Computed values

HfZr4C4P (I4/mmm, tetragonal) by SevenNet-l3i5 (machine-learned potential) → bulk modulus 203 GPa
Mg6Si2NF (Fm-3m, cubic) by GGA-PBEsol → bulk modulus 72 GPa
AgCd2GaO4 (Ama2, orthorhombic) by MACE-MPA-0 (machine-learned potential) → bulk modulus 93 GPa
W3Au (Pm-3n, cubic) by r²SCAN → bulk modulus 291 GPa
Cs2NiTeO6 (P-3m1) by GGA-PBEsol → bulk modulus 36 GPa
Mg2Hg2S3Se (R3m, rhombohedral) by PET-OMat-S (machine-learned potential) → bulk modulus 49 GPa
Ga5P2AsSb2 (Imm2, orthorhombic) by r²SCAN → bulk modulus 68 GPa
NbZrW2C4 (P2/m), on the lattice of HfZrW2C4 by r²SCAN → bulk modulus 296 GPa